DFT results

- CuIrBa₂O₆ [I4/m, #87], strontium incorporated on the barium sublattice, 1 out of 6: r2SCAN+D3(BJ) (remark: not the ground state) density of states within about 0.4 eV of the Fermi level 0.330 states/eV per atom, spin polarisation near the Fermi level 50.98 %, net spin moment of the cell 11.68 μB, largest spin moment on one atom 1.283 μB
- Al₃Cu₄ [R3m, #160], zinc incorporated on the aluminum sublattice (site 3 of 3), 16.7% Zn substitution: LDA density of states within about 0.4 eV of the Fermi level 0.280 states/eV per atom
- HfZr5N3 [Cmmm], neutral Zr vacancy (site 3 of 4), 36-atom cell: r2SCAN density of states within about 0.4 eV of the Fermi level 0.526 states/eV per atom
- Ir2PdSi2 [P4/mbm], neutral Ir vacancy, 40-atom cell: PBEsol density of states within about 0.4 eV of the Fermi level 0.348 states/eV per atom
- Ti2MnSe6 [C2/m], In substituting for Ti, 1 in 6: rVV10 density of states within about 0.4 eV of the Fermi level 0.380 states/eV per atom, spin polarisation near the Fermi level 4.49 %, net spin moment of the cell 8.774 μB, largest spin moment on one atom 2.948 μB
- Al₅InBa₅ [P-6m2, #187]: HSE03 density of states within about 0.4 eV of the Fermi level 0.584 states/eV per atom
- CaAgAl6 [P4/mmm], neutral Ag-on-Ca antisite, 32-atom cell: LDA density of states within about 0.4 eV of the Fermi level 0.317 states/eV per atom
- CrMoC [P3m1, #156]: HSEsol density of states within about 0.4 eV of the Fermi level 0.490 states/eV per atom